compound  symmetry  case  functional  frequency below which heat is carried (50%) [cm-1]  frequency below which heat is carried (90%) [cm-1]
trigonal BaSnP2O8  P-3  evaluated at temperature T = 600 K  DFT-r2SCAN  60  343
γ0-lithium zinc silicate  -  evaluated at temperature T = 600 K  DFT-r2SCAN  65  147
orthorhombic SnCdCu2Te2S2  Fmm2  evaluated at temperature T = 300 K  r2SCAN+rVV10  29  63
rhombohedral ordered Ba0.8Ca0.2Se  R-3m  evaluated at temperature T = 600 K  r2SCAN+rVV10  52  96